First-principles data

Compound & Space group & System & Method & Remark & Result \\
\hline
CdAl4SbAs3Se & Pm & +0.75% biaxial strain in the (100) plane & DFT (r2SCAN) & - & hole effective mass (harmonic mean over directions) 0.306 mₑ; strain energy 1.179 meV/atom; mean in-plane normal stress in the tension-positive convention 1.035 GPa \\
MgGaSiN$_3$ & Cc & biaxially strained by -1% in the (001) plane & DFT (r2SCAN) & doubtful & hole effective mass (harmonic mean over directions) 1.289 mₑ \\
La$_2$GeBr$_2$ & R-3m & - & r2SCAN+rVV10 & doubtful & hole effective mass (harmonic mean over directions) 0.888 mₑ \\
Pb$_3$MgS$_4$ & Pmm2 & - & DFT (r2SCAN) & - & hole effective mass (harmonic mean over directions) 0.189 mₑ \\
AgLuTe$_2$ & R-3m & - & DFT (r2SCAN) & - & hole effective mass (harmonic mean over directions) 0.240 mₑ \\
ordered NaSe$_{0.5}$S$_{0.5}$ & P6$_3$mc & biaxially strained by +0.8% in the (10-10) plane & DFT (PBEsol) & - & hole effective mass (harmonic mean over directions) 0.653 mₑ; strain energy 0.260 meV/atom; mean in-plane normal stress in the tension-positive convention 0.357 GPa \\
ScYSe3 & P21/m & - & DFT (LDA) & - & hole effective mass (harmonic mean over directions) 0.388 mₑ \\
LiZn$_2$AlSe$_4$ & I-4 & keeping the LiCd$_2$AlSe$_4$ lattice & DFT (r2SCAN) & - & hole effective mass (harmonic mean over directions) 0.506 mₑ; VRH shear modulus G 23.12 GPa; E$_{Hill}$ 55.37 GPa; elastic stiffness c11 52.24 GPa; elastic stiffness c12 19.47 GPa \\
Au$_2$Bi$_2$ZrO$_4$Se$_2$ & I4/mmm & - & HLE17 & - & hole effective mass (harmonic mean over directions) 0.678 mₑ \\
wolframite-type indium orthovanadate & P2/c & - & DFT (PBEsol) & - & hole effective mass (harmonic mean over directions) 1.129 mₑ \\
lithium iodate & P6$_3$ & under uniaxial strain of -1% in the [0001] direction & DFT (LDA) & - & hole effective mass (harmonic mean over directions) 5.641 mₑ; strain energy 0.244 meV/atom; stress along the uniaxial loading direction (positive for tension) -0.628 GPa \\
LuZnPO & R-3m & - & DFT (PBEsol) & - & hole effective mass (harmonic mean over directions) 0.340 mₑ; VRH shear modulus G 62.34 GPa; E$_{Hill}$ 158.2 GPa; elastic stiffness c11 205.3 GPa; elastic stiffness c12 83.24 GPa \\
perovskite cadmium metatitanate & Pnma & - & DFT (r2SCAN) & - & hole effective mass (harmonic mean over directions) 5.054 mₑ; median of the optical transition energies 5.527 eV \\
Al6N5As & R3 & -0.5% biaxial strain in the (0001) plane & rSCAN & - & hole effective mass (harmonic mean over directions) 0.859 mₑ \\
Sr$_2$MgCl$_6$ & C2/m & - & rev-vdW-DF2 & doubtful & hole effective mass (harmonic mean over directions) 2.201 mₑ \\
Ge$_2$H$_7$N$_3$O$_2$ & P-1 & - & mBJ & doubtful & hole effective mass (harmonic mean over directions) 5.385 mₑ \\
ordered Sn$_{0.25}$Ge$_{0.75}$O$_2$ & C2/m & under uniaxial strain of +2% in the [100] direction & DFT (PBEsol) & - & hole effective mass (harmonic mean over directions) 1.473 mₑ; strain energy 1.828 meV/atom; stress along the uniaxial loading direction (positive for tension) 3.165 GPa \\
divanadium pentoxide & Pbam & applied [010]–[001] shear of +3% & DFT (PBEsol) & doubtful: it relaxed to a cell whose proportions differ from the given one's by over 8% & hole effective mass (harmonic mean over directions) 2.697 mₑ; strain energy 1.172 meV/atom; shear stress σ$_s$ 0.897 GPa \\
CsRbNiF$_5$ & Imm2 & - & DFT (r2SCAN) & doubtful & hole effective mass (harmonic mean over directions) 6.399 mₑ \\
Sr$_3$As$_2$O$_4$Te$_2$ & R-3m & - & r2SCAN+D3(BJ) & - & hole effective mass (harmonic mean over directions) 0.403 mₑ \\
Fr$_4$AgBr$_3$ & Cmmm & - & DFT (PBEsol) & - & hole effective mass (harmonic mean over directions) 1.293 mₑ; VRH shear modulus G 4.76 GPa; E$_{Hill}$ 12.42 GPa; median of the optical transition energies 6.623 eV; Poisson's ratio (Hill) 0.306 \\
C$_8$H$_2$F$_4$S$_4$ & C2/m & 4.5 GPa & DFT (LDA) & - & hole effective mass (harmonic mean over directions) 1.375 mₑ \\
ordered Cd$_{0.5}$Zn$_{0.5}$S$_{0.75}$Se$_{0.25}$ & P3m1 & - & DFT (LDA) & - & hole effective mass (harmonic mean over directions) 0.281 mₑ \\
ordered CdAl$_{1.5}$Ga$_{0.5}$Te$_4$ & C2 & - & SCAN & - & hole effective mass (harmonic mean over directions) 0.340 mₑ \\